Simulation summary

Within AM05, inverse perovskite Sr3SnO ((001) biaxial strain, ε∥ = -3%, ε⊥ = 0) is found to have a reflectance at 589 nm of 39.11 %, a refractive index at 589 nm of 3.340, an extinction coefficient at 589 nm of 1.762, a refractive index at 193 nm of 0.956 and an extinction coefficient at 193 nm of 1.412.
Within TM, TaRu [P4/mmm] (+1% biaxial strain in the (100) plane, other dimensions held) is found to have a reflectance at 589 nm of 51.14 %, a refractive index at 589 nm of 4.284, an extinction coefficient at 589 nm of 2.674, a refractive index at 193 nm of 1.149 and an extinction coefficient at 193 nm of 3.127.
Within PBEsol, monoclinic Cr2Rh2CoNi [Pm, monoclinic] is found to have a reflectance at 589 nm of 73.26 %, a refractive index at 589 nm of 4.115, an extinction coefficient at 589 nm of 5.950, a refractive index at 193 nm of 0.907 and an extinction coefficient at 193 nm of 2.362.
tetragonal YbFCl [P4/nmm, tetragonal] (3 GPa) was studied in Hartree-Fock, where its reflectance at 589 nm equals 4.473 %, its refractive index at 589 nm equals 1.536, its extinction coefficient at 589 nm equals 0.000, its refractive index at 193 nm equals 1.576 and its extinction coefficient at 193 nm equals 0.000.
tetragonal Zr2GePTe2 [P-4m2, tetragonal] (cell parameters taken from Zr2GeAsTe2) was studied in r²SCAN+D3(BJ), where its reflectance at 589 nm equals 48.00 %, its refractive index at 589 nm equals 4.021, its extinction coefficient at 589 nm equals 2.391, its refractive index at 193 nm equals 1.509 and its extinction coefficient at 193 nm equals 2.535.
Within PBEsol, monoclinic Ba3MoS6 [C2/m, monoclinic] is found to have a reflectance at 589 nm of 28.23 %, a refractive index at 589 nm of 1.687, an extinction coefficient at 589 nm of 1.477, a refractive index at 193 nm of 1.722 and an extinction coefficient at 193 nm of 1.646.
Within mBEEF, tetragonal ScPdNS [P4/mmm, tetragonal] (cell parameters taken from ScNiNS) is found to have a reflectance at 589 nm of 59.80 %, a refractive index at 589 nm of 1.255, an extinction coefficient at 589 nm of 2.720, a refractive index at 193 nm of 2.013 and an extinction coefficient at 193 nm of 1.274.
Measurements on unstrained C (diamond, Fd-3m) find a refractive index of 2.4 (optical). Within rev-vdW-DF2, rhombohedral graphite (carbon) (+1% axial strain in the [11-20] direction) is found to have a reflectance at 589 nm of 28.20 %, a refractive index at 589 nm of 2.578, an extinction coefficient at 589 nm of 1.249, a refractive index at 193 nm of 0.957 and an extinction coefficient at 193 nm of 0.405.
Within PBEsol, rhombohedral Mn2CrGaO6 [R3, rhombohedral] is found to have a reflectance at 589 nm of 25.49 %, a refractive index at 589 nm of 2.614, an extinction coefficient at 589 nm of 0.986, a refractive index at 193 nm of 1.937 and an extinction coefficient at 193 nm of 1.552.
trigonal YLuN2 [P-3m1, trigonal] (12 GPa) was studied in PBEsol, where its reflectance at 589 nm equals 29.20 %, its refractive index at 589 nm equals 2.817, its refractive index at 193 nm equals 2.421 and its extinction coefficient at 193 nm equals 1.104.
Mg4IrPtAl2 [P-6m2] (at 6 GPa) was studied in mBEEF, where its reflectance at 589 nm equals 50.85 %, its refractive index at 589 nm equals 3.198, its extinction coefficient at 589 nm equals 2.899, its refractive index at 193 nm equals 1.324 and its extinction coefficient at 193 nm equals 1.741.
tetragonal Rb2TeO2F4 [I4/m, tetragonal] (-2.25% axial strain in the [100] direction) was studied in HLE16, where its reflectance at 589 nm equals 3.594 %, its refractive index at 589 nm equals 1.468, its extinction coefficient at 589 nm equals 0.000, its refractive index at 193 nm equals 0.836 and its extinction coefficient at 193 nm equals 0.740.
Within r2SCAN, cubic Ag4ZnCdO8 [F-43m, cubic] (cell parameters taken from Cu4ZnCdO8) (remark: doubtful: the cells may be in different spin or electronic states, so their differences needn't come from the stated change) is found to have a reflectance at 589 nm of 33.14 %, a refractive index at 589 nm of 2.948, an extinction coefficient at 589 nm of 1.432, a refractive index at 193 nm of 1.084 and an extinction coefficient at 193 nm of 0.893.
Within r2SCAN, rhombohedral In2Al3N3P2 [R3m, rhombohedral] (cell parameters taken from Ga2Al3N3P2) is found to have a reflectance at 589 nm of 16.77 %, a refractive index at 589 nm of 2.381, an extinction coefficient at 589 nm of 0.104, a refractive index at 193 nm of 2.495 and an extinction coefficient at 193 nm of 2.186.
tetragonal Ti2VSi2 [P4/mbm, tetragonal] (cell parameters taken from Hf2VSi2) was studied in SCAN+rVV10, where its reflectance at 589 nm equals 51.41 %, its refractive index at 589 nm equals 3.378, its extinction coefficient at 589 nm equals 2.940, its refractive index at 193 nm equals 1.943 and its extinction coefficient at 193 nm equals 2.683.
Within r2SCAN, orthorhombic Fe5Al3 [Cmmm, orthorhombic] (-1.5% axial strain in the [001] direction) (remark: doubtful: it relaxed to a cell whose proportions differ from the given one's by over 8%) is found to have a reflectance at 589 nm of 50.99 %, a refractive index at 589 nm of 3.129, an extinction coefficient at 589 nm of 2.914, a refractive index at 193 nm of 1.935 and an extinction coefficient at 193 nm of 1.945.
hexagonal RhAl3 [P6_3/mmc, hexagonal] was studied in rSCAN, where its reflectance at 589 nm equals 44.16 %, its refractive index at 589 nm equals 3.760, its extinction coefficient at 589 nm equals 2.068, its refractive index at 193 nm equals 1.897 and its extinction coefficient at 193 nm equals 2.840.
Within r²SCAN+D3(BJ), monoclinic MnNbS4 [P2/m, monoclinic] is found to have a reflectance at 589 nm of 39.76 %, a refractive index at 589 nm of 3.193, an extinction coefficient at 589 nm of 1.902, a refractive index at 193 nm of 1.602 and an extinction coefficient at 193 nm of 1.827.
Within revTPSS, tetragonal ScPtNS [P4/mmm, tetragonal] (remark: doubtful) is found to have a reflectance at 589 nm of 49.52 % and an extinction coefficient at 589 nm of 2.553.
Within r2SCAN, tetragonal Mg4ScAg5 [P4/mmm, tetragonal] is found to have a reflectance at 589 nm of 66.83 %, a refractive index at 589 nm of 1.750, an extinction coefficient at 589 nm of 3.679, a refractive index at 193 nm of 0.854 and an extinction coefficient at 193 nm of 1.556.
MgIn2Se4 [I422] (at 4 GPa) was studied in WC, where its reflectance at 589 nm equals 37.29 %, its refractive index at 589 nm equals 4.046, its extinction coefficient at 589 nm equals 0.589, its refractive index at 193 nm equals 1.604 and its extinction coefficient at 193 nm equals 2.257.
In the lab, S (amorphous) at ambient pressure shows a refractive index of 2.02 (at 589 nm). rhombohedral elemental sulfur [R-3m, rhombohedral] (1.5 GPa) was studied in rev-vdW-DF2, where its reflectance at 589 nm equals 53.76 %, its refractive index at 589 nm equals 1.725, its extinction coefficient at 589 nm equals 2.738, its refractive index at 193 nm equals 2.396 and its extinction coefficient at 193 nm equals 1.158.
hexagonal PbRhO3 [P6_3/mmc, hexagonal] was studied in TPSS, where its reflectance at 589 nm equals 24.14 %, its refractive index at 589 nm equals 2.666, its extinction coefficient at 589 nm equals 0.786, its refractive index at 193 nm equals 1.442 and its extinction coefficient at 193 nm equals 2.208.
tetragonal CoTi3Cu4 [P4mm, tetragonal] (+5.4% shear deformation between [110] and [001]) was studied in PBEsol, where its reflectance at 589 nm equals 63.11 %, its refractive index at 589 nm equals 2.679, its extinction coefficient at 589 nm equals 3.939, its refractive index at 193 nm equals 1.066 and its extinction coefficient at 193 nm equals 2.007.